Ge₂HfSi₂Ti(100) surface (space group C2), 8.7 Å thin film; PBEsol; electron work function: 4.14 eV
K2Na4MnCl8 (space group I4/mmm); PBEsol; density: 2.143 g cm⁻³; mean nearest-neighbour distance: 2.733 Å; unit cell dimension a: 8.220 Å; c-axis lattice parameter: 11.66 Å; mean Na–neighbor distance (6 nearest neighbors): 2.925 Å; mean K–neighbor distance (6 nearest neighbors): 2.927 Å
InTa₃ (space group Fm3̄m); PBE; mean atomic volume: 18.9 Å^3/atom
Li₂NbS₆Ta (space group R3); HSE06; theoretical band gap E_g: 1.66 eV